(11-20)-oriented SrPbTe2 surface (R-3m, no. 166), thickness t = 7.1 Å by PBEsol → ionization energy 4.03 eV
(110)-oriented PtCu3 surface (Pmmm, no. 47), thickness t = 4.3 Å by PBE → mean NN distance 2.594 Å, film thickness (nucleus to nucleus) 2.155 Å, closest atom–atom distance 2.591 Å
(0001)-oriented C40 tantalum disilicide surface, thickness t = 4.4 Å by PBEsol → work function φ 4.42 eV [experimental value: TaSi2 (P6222): work function = 4.71 eV (298 K)]
InAlN2 (P3m1), (11-20) surface, 9.9 Å film by PBE → calculated energy band gap 1.09 eV [experimental value: Al0.5In0.5N (alloy, wurtzite, P63mc): optical gap = 2.56 eV (film, sputtered on sapphire, degenerate n-type 10^20-10^21 cm-3, Burstein-Moss shifted)]
(010)-oriented tantalum(V) oxide surface (Pmmn, no. 59), thickness t = 6.6 Å by PBEsol (remark: doubtful: it includes the strain energy of another functional's geometry) → specific surface energy 0.88 J/m2
InCu3O2 (R-3m, no. 166) by PBE → lowest optical-branch frequency at the BZ center (negative for an imaginary mode) 53.69 cm-1
FeNiP (P-62m, no. 189), As_{P} (next to 3 Fe and 6 Ni), As doping level: 16.7% by PBEsol → DOS near EF (about ±0.4 eV) 0.652 states/eV per atom, spin polarization near the Fermi level -49.20 %, total spin moment ms of the cell 7.285 Bohr magnetons, maximum site-projected spin moment 1.313 Bohr magnetons
InGaSe2 (Cm, no. 8) by r2SCAN+D3(BJ) → lattice parameter a 11.02 Å, lattice constant b 3.911 Å, c 5.023 Å, D_calc 5.564 g/cc, mean NN distance 2.513 Å, β angle of the conventional unit cell 109.2 °